Formula & Case & Method & Remark & Result \\
\hline
SiO2 on Si0.5Ge0.5(001) strained to Si & Si dangling bond (backed by two Si and one Ge, a model of the Pb1 centre) near the interface, 1.0 Å into the Si0.5Ge0.5 from interface 1, total charge 0, reaction: Si• + NH3 → Si-NH2 + H & LC-ωPBE & one path at one site in one model; the bonds that change differ from those named; the released atom ends up bonded, not free; not checked against measurements & E_TS − E_IS 1.88 eV \\
Si(001)/SiO₂ interface & Si dangling bond (backed by three Si, a centre of the Pb family) near the interface, 0.9 Å into the Si from interface 1, total charge 0, reaction: Si-H + HF → Si-F + H2 & r2SCAN & one path at one site in one model; not checked against measurements & E_TS − E_IS 1.41 eV; reverse activation energy 2.24 eV; energy of reaction (final minus initial state) -0.83 eV \\
Si dangling bond back-bonded to three Si atoms near the HfSiO₄/Si(001) interface & 0.6 Å into the Si from interface 1, the upper (001) face of Si against HfSiO4, total charge 0, reaction: Si-H + HF → Si-F + H2 & HSE06 & one path at one site in one model; not checked against measurements & E_TS − E_IS 1.44 eV; reverse activation energy 1.68 eV; energy of reaction (final minus initial state) -0.24 eV \\
O vacancy near the interface of SiO₂ on Si-strained Si₀.₇₅Ge₀.₂₅(110) & 0.1 Å into the Si0.75Ge0.25 from interface 1, total charge 0, reaction: Si-Si + H2O → Si-OH + H-Si & r2SCAN+rVV10 & one path at one site in one model; an end point may not be fully relaxed; not checked against measurements & E_TS − E_IS 1.54 eV; reverse activation energy 2.02 eV; energy of reaction (final minus initial state) -0.48 eV \\
dangling bond on a Ga atom back-bonded to two As and one O, near the interface between Al₂O₃ and In₀.₅Ga₀.₅As(001) terminated by cations & 0.5 Å into the In0.5Ga0.5As from interface 1, the upper cation-terminated (001) face of In0.5Ga0.5As against Al2O3, total charge 0, reaction: Ga-H + HF → Ga-F + H2 & r2SCAN+rVV10 & one path at one site in one model; not checked against measurements & E_TS − E_IS 0.38 eV; reverse activation energy 0.97 eV; energy of reaction (final minus initial state) -0.59 eV \\